Simulation summary

When one impact of a neutral 25 eV Br atom on clean Si(100) (p(2×2), buckled dimers) (normally incident, aimed 1.79 Å from a top-layer Si atom and 0.84 Å from one 1.4 Å deep, substrate temperature 0 K, depths relative to the highest substrate atom, negative above it) is calculated with r2SCAN molecular dynamics (remark: one trajectory, not a mean), the projectile's kinetic energy 1.1 fs into the simulation is 25.64 eV, the projectile's kinetic energy 9.1 fs into the simulation is 26.10 eV, the projectile's kinetic energy 17 fs into the simulation is 26.81 eV, the projectile's kinetic energy 24.8 fs into the simulation is 27.32 eV, the projectile's kinetic energy 32.6 fs into the simulation is 25.36 eV and the projectile's kinetic energy 38.5 fs into the simulation is 21.76 eV.
We ran r2SCAN on the point defect Bi_Si in MoSi2 (molybdenum disilicide) (I4/mmm) and found that its q_Bader(Bi) is 0.03 e, its Bi site moment, m(Bi) is 0 μB, its relaxation volume is 13.6 Å3, its shortest Bi-Mo interatomic distance is 2.67 Å and its shortest Bi-Si interatomic distance is 2.74 Å.
When the point defect Mo_i in MgZnO2 (Pmc2_1) (ordered alloy) is calculated with HSE06 (remark: a lower state may be missing; less sure for a partly filled d or f shell; a charge may not be stable; the host's gap may be too narrow; this method missed its lab check), the charge-state transition level (3+/2+) referenced to the VBM is 2.04 eV and the charge-state transition level (3+/2+) under the CBM is 1.82 eV.
When the TS for the abstraction SiBr4 + GeH3 → SiBr3 + GeH3Br in the gas phase (on the doublet potential energy surface) is calculated with ωB97X-D3(BJ), the interatomic distance R(Si-Br) of the cleaving bond is 2.47 Å, the bond order (Mayer) of the Si–Br bond undergoing cleavage is 0.79, the bond-forming Ge···Br distance is 2.54 Å and the Mayer bond order of the developing germanium–bromine bond is 0.59.
When the reaction SiH3Cl* → SiH2Cl* + H* on Si-terminated Mo3Si(110) precovered with 17.7 F per nm² (1.35 nm² cell) is calculated with harmonic transition-state theory on r2SCAN+rVV10//rev-vdW-DF2 (remark: the same calculation in rev-vdW-DF2 missed its lab check on clean surfaces' barriers; the surface itself rearranges; the layer rearranges into a higher form than its reference, and a lower one may exist), the log10(kf/s⁻¹) at 200 °C is -24.0, the log10(kf/s⁻¹) at 300 °C is -17.9, the log10(kf/s⁻¹) at 400 °C is -13.6, the log10 of the reverse reaction rate per site in s⁻¹ at unit coverages and 300 °C is -0.4 and the log10 of the unblocked reaction probability per gas-surface encounter at 300 °C (no blocking by the layer) is -30.7.
We ran PBEsol on the band of the wag of NH2 bonded to Ga (one mode per cell) at the reacting site after the step N-H* + SiMe3(NMe2) → N-SiMe3* + HNMe2 on NH2/H-terminated GaN(10-10) (one NH2 on each surface Ga, one H on each surface N) (computational cell 1.0 nm² in area) (remark: not checked against measurements; another conformer than in r2SCAN+rVV10; the product may have lower forms) and found that its IR intensity per cell with the field normal to the surface is 2.0 km/mol.
When adsorbed CH3C(CH3)NH on Al-terminated NiAl(100) is calculated with RPBE//rev-vdW-DF2 (remark: the same calculation in rev-vdW-DF2 missed its lab check), the adsorption energy, with more negative values meaning stronger binding is -1.44 eV and the E_form (ref. CH4(g), NH3(g), H2(g)) is 2.04 eV.
We ran LAK on r2SCAN geometries on an O atom (bonded to 1 In, 2 Ga and 1 Zn; 3.80 Å from the defect) at interstitial H (charge -1; as a hydroxyl; nearest metals Ga at 2.5 Å, In at 2.7 Å, Ga at 2.9 Å, In at 2.9 Å and Ga at 3.1 Å) in amorphous multicomponent oxide with In, Ga and Zn cations in a mole ratio of 2:3:1 (remark: such values missed their lab check; a learned potential made the glass; metals trap two of the electrons, and in HSE06 such forms are almost never as stable as charge +1) and found that its C_Q(¹⁷O) is 3.04 MHz.
When cubic zinc-blende ZnO with Y substituted on 8.33% of the cation sites and 4.17% of the cation sites left vacant for charge compensation (unstressed, disorder represented by a single Zn42Y4O48 quasirandom cell) is calculated with PBEsol (remark: not checked against measurements), the relative energy with respect to the wurtzite phase is 7.7 meV per formula unit.
When (111) cleavage through a layer of substitutional As on Ir sites in Ir (iridium) (Fm-3m) (arsenic sheet concentration 3.91/nm², equivalent to 1 in every 4 primitive planar cells, neutral supercell, split at an interlayer distance of 2.22 Å) is calculated with r2SCAN+rVV10 on r2SCAN geometries (remark: the same calculation in r2SCAN missed its lab check), the change in relaxed cleavage energy per arsenic atom (energy of segregation from the crystal to the cleaved surface, negative means embrittlement) is -1.86 eV and the relative change in relaxed cleavage energy compared with the pristine crystal is -19.7 %.
We ran HSE06 on Cl on C's site next to interstitial N in 4H-SiC (P63mc) (4H polytype, charge -1, spin 1/2, on the hexagonal site of C, about Cs symmetry, nucleus: Si with 4 C at 1.84 to 1.90 Å and 1 Si at 2.51 Å, 2.51 Å from the atom with the most spin, mean of 2 alike) (remark: rough, as it's sensitive to the k-mesh; the isotropic part lacks core polarization) and found that its ²⁹Si Fermi contact term is -28.1 MHz and its anisotropic part b of the silicon-29 hyperfine interaction (where A∥ = a + 2b) is -1.22 MHz.
When F diffusion along the coincidence interface between Ir (111) and the O-terminated (0001) face of α-quartz SiO2 (13:4 surface unit cells, twist angle 13.9°, in-plane strain in SiO2 of -0.4% and -0.4%) is calculated with PBEsol (remark: the same calculation in r2SCAN missed its lab check; an idealized interface; metastable, as the host can rebuild around the defect; some host atoms leave their sites in the lowest form; the defect probably lies lower away from the interface), the energy of the F interstitial relative to the lowest-energy F configuration there is 0.00 eV.
We ran optB88-vdW on rev-vdW-DF2 geometries on an ordered monolayer of the carboxylic acid C13H26O2 (R-COOH → RCOO* + ½ H2, R = dodecyl) on uncoated θ-TaN(0001) whose outermost layer is Ta (3.84 × 10¹⁴ molecules/cm², 2 per cell) (remark: not checked against measurements; noisy by about 0.05 eV) and found that its WF of the uncoated surface is 5.26 eV.
We ran PBEsol ΔSCF on r2SCAN+rVV10 geometries on a Xe atom (bonded to Al of the surface) of reacted XeF2 (split into Xe (on Al) and 2 × F (on Al)) on bare AlN(10-10) (coverage 1.08 per nm²) (remark: its lab check passed, but had no case like this; other products may be lower) and found that its Xe 3d5/2 binding energy (referenced to the vacuum level of the adsorbate-free surface, calibrated to one measured line) is 675.49 eV.
We ran r2SCAN on InGaZnO4 (R3m) with W on 6.25% of the Ga sites (7.7×10²⁰ cm⁻³) (crystal with Ga and Zn in separate layers, periodic array of neutral dopants, at the undoped r2SCAN lattice, site symmetry 3m, no spin-orbit coupling) (remark: not checked against measurements; another form is close in energy, and other methods may prefer it) and found that its height of the Fermi level above the conduction band bottom is 0.980 eV.
When Pd_6 adsorbed on pristine β-Si3N4(0001) (putative global minimum, unreacted with the surface) is calculated with r2SCAN+rVV10 (remark: this method missed its lab check; a larger cell may hold a lower, longer shape; the surface is metastable, as it has a lower form; the flat form isn't level), the island binding energy per atom with respect to well-separated adatoms (> 0 if bound) is -0.06 eV, the detachment energy of one atom to an isolated adatom is -0.01 eV, the per-atom atomization energy of the supported cluster, to free atoms and the bare surface is 4.28 eV, the fragmentation energy into adsorbed clusters of 4 and 2 atoms is -0.32 eV and the fragmentation energy into adsorbed clusters of 3 and 3 atoms is -0.84 eV.